DFT-PBEsol predicts that a (010) slab of orthorhombic Au2ZnAl2 (Pmmn, No. 59) (4.3 Å thick film) has a surface energy per unit area of 1.0 J/m2.

DFT-r2SCAN gives the (010) surface of Ba2SrAl2As4 (C2/m) (6.2 Å film) a surface energy per unit area of 0.9 J/m2.

DFT-PBEsol gives the (110) surface of rock-salt ScSe (Fm-3m) (21.0 Å film) a surface energy per unit area of 0.9 J/m2.

DFT (LDA) predicts that a (110) slab of tetragonal Hf2Ru (P4/mmm, No. 123) (9.1 Å thick film) (remark: doubtful: it includes the strain energy of another functional's geometry) has a surface energy per unit area of 2.3 J/m2.

DFT-r2SCAN gives the (100) surface of La4HfAs5 (I4) (14.1 Å film) a surface energy per unit area of 0.9 J/m2.

r2SCAN+SOC gives a (110) slab of cubic Cs2TaBr6 (Fm-3m, No. 225) (3.8 Å thick film) (remark: doubtful: it includes the strain energy of another functional's geometry) a surface energy per unit area of 0.1 J/m2.

DFT (LDA) gives a (11-20) slab of trigonal Ti2NbAl3 (P-3m1, No. 164) (4.5 Å thick film) (remark: doubtful: it includes the strain energy of another functional's geometry) a surface energy per unit area of 1.9 J/m2.

EAM (force field) gives the (101) surface of Pd5Ag (P4/mmm) (10.7 Å film) a surface energy per unit area of 1.6 J/m2.

EAM (force field) predicts that a (110) slab of tetragonal Ag3Cu2 (P4mm, No. 99) (8.1 Å thick film) has a surface energy per unit area of 1.0 J/m2.

DFT-HSE06 gives a (110) slab of tetragonal InGa2Al2N5 (I4mm, No. 107) (8.6 Å thick film) a surface energy per unit area of 0.7 J/m2.

DFT-HSE06 gives the (0001) surface of Mg3La (P63/mmc) (7.9 Å film) (remark: doubtful: it includes the strain energy of another functional's geometry) a surface energy per unit area of 0.8 J/m2.

PET-MAD-S 1.6 (machine-learned potential) predicts that the (11-20) surface of HfZr2TiN4 (P3m1) (4.6 Å film) has a surface energy per unit area of 2.7 J/m2.

DFT-HSE06 gives the (110) surface of Rb2NaRhF6 (Fm-3m) (9.0 Å film) a surface energy per unit area of 0.4 J/m2.

PET-OMat-S (machine-learned potential) predicts that a (100) slab of orthorhombic KAuO2 (Cmcm, No. 63) (8.7 Å thick film) has a surface energy per unit area of 0.2 J/m2.

vdW-DF-cx gives a (100) slab of tetragonal Ba2AgSbO6 (I4/m, No. 87) (8.4 Å thick film) (remark: doubtful: it includes the strain energy of another functional's geometry) a surface energy per unit area of 1.2 J/m2.

DFT (LDA) predicts that a (001) slab of cubic SnO2 (Fd-3m, No. 227) (8.9 Å thick film) (remark: doubtful: it includes the strain energy of another functional's geometry) has a surface energy per unit area of 1.1 J/m2.

DFT (LDA) predicts that the (10-10) surface of Mo2GaC MAX phase (P63/mmc) (13.1 Å film) (remark: doubtful: it includes the strain energy of another functional's geometry) has a surface energy per unit area of 3.1 J/m2.

DFT-PBEsol gives a (001) slab of tetragonal Pb5S4Se (I4/m, No. 87) (11.9 Å thick film) a surface energy per unit area of 0.2 J/m2.

DFT-HSE06 gives the (100) surface of CaMg2Cu4 (I4/mmm) (6.6 Å film) (remark: doubtful: it includes the strain energy of another functional's geometry) a surface energy per unit area of 1.1 J/m2.

MS-PBEl gives a (100) slab of orthorhombic Mg3PdCu (Cmcm, No. 63) (8.9 Å thick film) (remark: doubtful: it includes the strain energy of another functional's geometry) a surface energy per unit area of 1.0 J/m2.

DFT-HSE06 predicts that a (11-20) slab of hexagonal SrPtSb (P-6m2, No. 187) (6.8 Å thick film) (remark: doubtful: it includes the strain energy of another functional's geometry) has a surface energy per unit area of 1.0 J/m2.

r2SCAN+D3(BJ)-ATM gives a (100) slab of tetragonal YIrPtSi2 (P4/nmm, No. 129) (10.2 Å thick film) (remark: doubtful: it includes the strain energy of another functional's geometry) a surface energy per unit area of 2.0 J/m2.

r2SCAN+D3(BJ) gives a (11-20) slab of rhombohedral CaCuZnAl (R3m, No. 160) (6.4 Å thick film) (remark: doubtful: it includes the strain energy of another functional's geometry) a surface energy per unit area of 1.3 J/m2.

N12 predicts that a (11-20) slab of rhombohedral Cs3K2AuAs2 (R-3m, No. 166) (8.9 Å thick film) (remark: doubtful: it includes the strain energy of another functional's geometry) has a surface energy per unit area of 0.3 J/m2.

MACE-MPA-0 (machine-learned potential) gives the (001) surface of SrO2 (Immm) (9.7 Å film) a surface energy per unit area of 0.6 J/m2.

DFT (LDA) gives a (100) slab of monoclinic Ca2Hf3O8 (C2/m, No. 12) (5.2 Å thick film) (remark: doubtful: it includes the strain energy of another functional's geometry) a surface energy per unit area of 0.8 J/m2.

BEEF-vdW predicts that a (001) slab of tetragonal Co2Ni (I41/amd, No. 141) (20.7 Å thick film) (remark: doubtful: it includes the strain energy of another functional's geometry) has a surface energy per unit area of 2.4 J/m2.

DFT-r2SCAN predicts that a (110) slab of orthorhombic K2Pd2CoS4 (Fmmm, No. 69) (10.5 Å thick film) has a surface energy per unit area of 0.7 J/m2.

MACE-MPA-0 (machine-learned potential) predicts that the (11-20) surface of BaRhPd2Ga4 (R-3m) (6.4 Å film) has a surface energy per unit area of 0.8 J/m2.

DFT-r2SCAN gives a (101) slab of tetragonal HfTaAg (P4/nmm, No. 129) (12.8 Å thick film) a surface energy per unit area of 2.1 J/m2.

MACE-MPA-0 (machine-learned potential) gives a (100) slab of tetragonal Rb2NiBr5 (I4mm, No. 107) (18.6 Å thick film) a surface energy per unit area of 0.1 J/m2.

DFT-HSE06 gives a (010) slab of orthorhombic SnO (P212121, No. 19) (5.4 Å thick film) a surface energy per unit area of 0.3 J/m2.